Q: What does PBEsol give for Cu₃In₂AlO₆ (C2/m)?
A: The minimum distance between any two atoms is 1.824 Å.

Q: What does PBEsol give for the Ga₃As₂P (1 0 0) surface (I4̄m2) (6.0 Å thin film)?
A: The conduction band minimum below the vacuum level is 4.96 eV.